{"compound": "ZrTi2Te6", "space_group": "P-31m", "system": "Ti-site Mo (MoTi), sublattice concentration 1/6", "method": "r2SCAN-L", "remark": "doubtful: it includes the strain energy of another functional's geometry", "substitutional energy [eV]": 2.4}
{"compound": "Pb3SnSe4", "space_group": "Pmn2_1", "system": "Pb-site Sb (SbPb) (site 1 of 2), sublattice concentration 1/12", "method": "PBEsol+SOC", "remark": "doubtful: it includes the strain energy of another functional's geometry", "substitutional energy [eV]": 0.8}
{"compound": "NaBa3Ta2O9", "space_group": "P-3m1", "system": "N substituting for O (next to 2 Ta), 1 in 18", "method": "DFT-r2SCAN", "substitutional energy [eV]": 5.0}
{"compound": "Rb2TaF2Br4", "space_group": "C2/m", "system": "Br-site Se (SeBr) (site 2 of 2), sublattice concentration 1/16", "method": "DFT-PBEsol", "substitutional energy [eV]": 0.4}
{"compound": "La5Si2Sb", "space_group": "Fmmm", "system": "Ge substituting for Si, 1 in 8", "method": "DFT-r2SCAN", "remark": "doubtful: it includes the strain energy of another functional's geometry", "substitutional energy [eV]": -0.3}
{"compound": "BaSc2O4", "space_group": "I4_1/amd", "system": "Sc-site Pb (PbSc), sublattice concentration 1/8", "method": "DFT-HSE06", "remark": "doubtful: it includes the strain energy of another functional's geometry", "substitutional energy [eV]": 7.6}
{"compound": "MgZn4O5", "space_group": "Immm", "system": "Cd substituting for Zn (site 1 of 2), 1 in 20", "method": "DFT-HSE06", "remark": "doubtful: it includes the strain energy of another functional's geometry", "substitutional energy [eV]": 1.4}
{"compound": "Ag2CuAsO4", "space_group": "P1", "system": "Cl substituting for O (site 3 of 4), 1 in 16", "method": "DFT-PBEsol", "substitutional energy [eV]": 1.0}
{"compound": "Ca2YAu2AgIn3", "space_group": "Cm", "system": "Ca-site Cd (CdCa), sublattice concentration 1/6", "method": "r2SCAN+SOC", "remark": "doubtful: it includes the strain energy of another functional's geometry", "substitutional energy [eV]": 1.6}
{"compound": "Hf6CN5", "space_group": "R-3", "system": "P substituting for N (site 1 of 3), 1 in 20", "method": "DFT-PBEsol", "substitutional energy [eV]": 3.2}
{"compound": "ordered W1.5Mo0.5CuAl5", "space_group": "P4/mmm", "system": "Al-site Pb (PbAl) (next to 6 Al, 2 Cu, 1 Mo and 3 W), sublattice concentration 1/20", "method": "SOGGA", "remark": "doubtful: it includes the strain energy of another functional's geometry", "substitutional energy [eV]": 2.4}
{"compound": "strontium lutetium oxide", "space_group": "Cmcm", "system": "Sr-site In (InSr), sublattice concentration 1/4", "method": "DFT-r2SCAN", "substitutional energy [eV]": 4.8}